First-principles data

Task: estimate the GGA-PBE result for the (0001) surface of trigonal Te (space group P3121) (13.9 Å film).
Answer: γ_surf 0.47 J m-2

Task: estimate the GGA-PBEsol result for Zn at the Ga position (Zn_Ga) in ordered In0.5Ga0.25Al0.25Sb (space group R3m, no. 160) (1 in 4).
Answer: lattice parameter a 4.458 angstrom, cell length c 44.01 angstrom, average of the 4 shortest interatomic distances from the doping site 2.638 angstrom and ΔV/V (per-atom volumes) -0.639 %

Q: What does GGA-PBE give for Ru2IrCo (space group P3m1, no. 156)?
A: The density of electronic states g(E) within roughly 0.4 eV on either side of the Fermi level is 1.028 states/eV per atom, the spin polarisation near the Fermi level is -7.20 % and the max. atomic spin moment m_s is 1.787 Bohr magnetons.

Q: What does GGA-PBEsol give for Fe at the vanadium position (Fe_V) (6-fold site) in V2SbTeS (space group P21/m, no. 11) (25% Fe)?
A: The density of electronic states g(E) within roughly 0.4 eV on either side of the Fermi level is 0.676 states/eV per atom and the spin polarisation near the Fermi level is -2.39 %.

Q: What does r²SCAN give for a neutral C vacancy (site 1 of 2) in Hf2TaC3 (space group Immm) (30-atom cell)?
A: The mean outward relaxation of the nearest neighbours around the defect is 0.079 angstrom and the max. displacement of host atoms is 0.104 angstrom.

Task: estimate the PBE+D3 result for In substituting for Si in SiGe2C (space group P-4m2) (1 in 8) (remark: doubtful: it includes the strain energy of another functional's geometry).
Answer: energy of substitution 1.51 eV

Task: estimate the GGA-PBEsol result for a sheet of Pt2Pd2Se4TeS3 (remark: doubtful: it includes the strain energy of another functional's geometry).
Answer: enthalpy of mixing from the two-dimensional end members PtPdSe2S2 and PtPdSe2Te2 of the same structure type 4.107 meV atom⁻¹

Task: estimate the GGA-PBE result for Hf substituting for In (site 1 of 2) in In2Ga2AlP5 (space group Cm) (1 in 6) (remark: doubtful).
Answer: total magnetic moment per cell 0.111 Bohr magnetons and max. atomic spin moment m_s 0.067 Bohr magnetons